First-principles data

According to AMSET without the carriers' screening of phonons (r2SCAN's bands fitted to HSE06's, with spin-orbit coupling), Ga₂Te₅ (space group Pnnm, orthorhombic) has a fraction of hole scattering due to polar phonons in the pure crystal at 600 K of 90 %, an AMSET p-type PF_best/PF_worst at 600 K and the optimal doping for the best axis of 522.5, a (S²σ)_max for hole doping along the highest-PF axis (AMSET, T = 600 K) of 29.4 μW/(cm K²), a σ (p = 10¹⁹ cm⁻³, 600 K, AMSET) of 11 S/cm and an AMSET-calculated mobility at 600 K for a hole concentration of 10¹⁹ cm⁻³ of 7 cm² V⁻¹ s⁻¹.
According to HSE06, AgIn3Sb2Te2 (space group P-4m2) has a calculated bandgap energy of 0.5 eV.
At the r²SCAN level, PbCa₂Ge₃O₉ (space group P-1, triclinic) (spin-unpolarized) shows a formation energy from the elements of -2.2 eV atom⁻¹.
According to r2SCAN+rVV10, CdZnAs4 (space group F222) has a compression modulus of 52 GPa.
At the r²SCAN level, the (100) SiO₂ surface (space group C2/m, monoclinic) shows a surface formation energy of 0.2 J/m^2. In experiments on SiO2 (phase not stated), the mean surface energy is 0.307 J/m² (silica).
At the r²SCAN level, the (110) surface of BaPtSi3 (space group I4mm) shows a surface formation energy of 0.8 J/m^2.
At the HSE06 level, Sn2As3P (space group Pbam) shows a formation energy from the elements of 0.0 eV atom⁻¹.
According to HSE06, Cs4ZnBeSn2Te8 (space group Cc) has a calculated bandgap energy of 1.1 eV.
At the r²SCAN level, the (021) Mg₂PbO₄ surface (space group Pbam, orthorhombic) shows a surface formation energy of 1.2 J/m^2.
At the G0W0@r2SCAN (with r2SCAN's spin-orbit coupling added) level, MgCaSe₂ (space group R-3m, rhombohedral) shows a calculated lowest direct energy gap at the G0W0 level including spin–orbit interaction of 4.41 eV and a calculated energy difference between the lowest direct and fundamental quasiparticle gaps (G₀W₀ including spin–orbit coupling) of 0.16 eV.
At the r2SCAN with the coupling to phonons level, Sc4InSe6 (space group Cmcm) shows a γ (r2SCAN) of 8.60 mJ/(mol K²).
At the HSE06 level, Ta₃TiO₆ (space group R-3, rhombohedral) (spin-unpolarized) shows a calculated lowest direct bandgap of 1.42 eV and a density of 8.80 g/cm³.
According to r²SCAN, SnPt₃Fe₂ (space group Cmmm, orthorhombic) has a density of 14.90 g/cm³, a decomposition energy (negative if stable) of 102 meV per atom, a cohesive energy Ec of 5.27 eV atom⁻¹ and an electronic density of states at the Fermi level N(EF) of 0.38 per eV per atom.
According to HSE06, FeF₄ (space group I4₁/a, tetragonal) has a calculated lowest direct bandgap of 3.57 eV, a density of 3.15 g/cm³ and a decomposition energy (negative if stable) of 85 meV per atom.
At the r²SCAN level, the (110) surface of Ag2PdO3 (space group Imma) shows a surface formation energy of 0.6 J/m^2.
According to self-consistent phonons (a learned potential corrected by r2SCAN+rVV10, on DFT's structure as the potential relaxed it when warm), HgGe₃Si₄As₂ (space group C2, monoclinic) (temperature: 300) has a static ω_min in the supercell (SCPH, r2SCAN-corrected ML potential, T = 300 K) of 38 cm^-1, a lowest cell-doubling ω_static (SCPH, 300 K, r2SCAN-corrected MLP) of 41 cm^-1, a static frequency of the lowest-lying zone-centre optic mode at 300 K by SCPH with an interatomic potential corrected to the r2SCAN level of 60 cm^-1, a static frequency of the lowest zone-center optical phonon, if polar, at 300 K (SCPH, r2SCAN-corrected potential) of 60 cm^-1, a lattice anharmonicity σ at 300 K calculated by SCPH with an r2SCAN+rVV10-corrected machine-learning force field of 0.18 and an equilibrium volume at 300 K (SCPH, r2SCAN-corrected MLIP) of 22.38 Å^3/atom.
According to GGA-PBEsol, Al₁₁Cu₅Li₁₆ (space group F-43m, cubic) has a cell volume per atom of 14 Å^3/atom.
According to r²SCAN, SnHfO₄ (space group P-42₁m, tetragonal) has a formation energy from the elements of -2.8 eV atom⁻¹.
According to PBEsol+U, on the structure from r2SCAN+U, TaTi₆FeO₁₆ (space group C2/m, monoclinic) has a high-frequency dielectric constant of 7.65.
According to r²SCAN, ZnCdGeSiAs₄ (space group I-4, tetragonal) has a density of 5.15 g/cm³, a decomposition energy (negative if stable) of 10 meV per atom and a cohesive energy Ec of 3.03 eV atom⁻¹.
According to r2SCAN+rVV10, Cd₂BiSbI₄ (space group P2/m, monoclinic) has a density of 6.07 g/cm³, a decomposition energy (negative if stable) of 29 meV per atom and a cohesive energy Ec of 2.23 eV atom⁻¹.
According to r²SCAN, Cu₃PSe₃S (space group Cm, monoclinic) has a cell volume per atom of 20 Å^3/atom.
According to r²SCAN, Ga4Al3Ge14P7 (space group Pmm2) has a density of 4.38 g/cm³, a decomposition energy (negative if stable) of 23 meV per atom and a cohesive energy Ec of 3.86 eV atom⁻¹.
At the GGA-PBEsol level, TaHf₂N₂ (space group R3m, rhombohedral) shows a compression modulus of 257 GPa.